Computed values

At the r2SCAN+rVV10 level, NaLi2AsSe4 (I-42m) shows a calculated band gap of 1.1 eV.
At the r2SCAN level, tetragonal ZrRu$_4$Zn$_2$Ge (P4/mmm) shows an EFG tensor eigenvalue V$_{zz}$ for Zr of 0.55 ×10²¹ V/m², an asymmetry parameter of the electric field gradient at Zr of 0.00, an unsigned quadrupole coupling constant (QCC) of Zr of 2.34 MHz, a highest nuclear quadrupole resonance frequency of zirconium of 0.702 MHz, an EFG tensor eigenvalue V$_{zz}$ for Ru of -1.83 ×10²¹ V/m² and an asymmetry parameter of the electric field gradient at Ru of 0.28.
According to r2SCAN+rVV10, monoclinic Cs$_2$Li$_2$BaI$_6$ (C2/m) has an EFG tensor eigenvalue V$_{zz}$ for Cs of -2.54 ×10²¹ V/m², an asymmetry parameter of the electric field gradient at Cs of 0.45, an unsigned quadrupole coupling constant (QCC) of Cs of 0.210 MHz, a highest nuclear quadrupole resonance frequency of cesium of 0.044 MHz, an EFG tensor eigenvalue V$_{zz}$ for Li of 0.21 ×10²¹ V/m² and an asymmetry parameter of the electric field gradient at Li of 0.09.
According to r2SCAN+rVV10, tetragonal In$_2$SbAs (I$\bar{4}$2d) has a n(In 5s) per atom summed over filled states of 1.1, a centroid of the occupied In 5s PDOS (E$_{VBM}$ = 0) of -5.89 eV, a n(In 5p) per atom summed over filled states of 1.8, a n(Sb 5s) per atom summed over filled states of 1.5, a centroid of the occupied Sb 5s PDOS (E$_{VBM}$ = 0) of -9.20 eV and a n(Sb 5p) per atom summed over filled states of 3.5.
According to r2SCAN shifted to the HSE06 gap, monoclinic MgHgS$_2$ (Cm) has a calculated offset of the absorption onset above the band gap of 0.03 eV, an absorption threshold for vertical transitions at α = 10 μm⁻¹ of 3.06 eV, a direct contribution to the absorption coefficient at 589 nm of 1.6 per μm and an ideal PCE at 0.5 μm absorber thickness (direct transitions only) of 20.5 %.
According to r2SCAN, cubic Y$_6$In$_2$BO (Fm$\bar{3}$m) has a rigidity modulus of 58.4 GPa, a Young's modulus of 140 GPa, a Poisson's ratio of 0.20, a mass density of 5.53 g/cc, a K of 76.5 GPa and a universal elastic anisotropy index of 0.00.
According to r2SCAN, cubic Nb$_3$Mn (Fm$\bar{3}$m) has a n(Nb 4d) per atom summed over filled states of 4.3, an occupied Nb 4d band center relative to the Fermi level of -1.85 eV, a n(Mn 3d) per atom summed over filled states of 5.6 and an occupied Mn 3d band center relative to the Fermi level of -2.25 eV.
According to r2SCAN, intermetallic SmCu2Sn2 (P4/nmm) has a Fermi-level DOS including spin-orbit effects of 0.31 per eV per atom.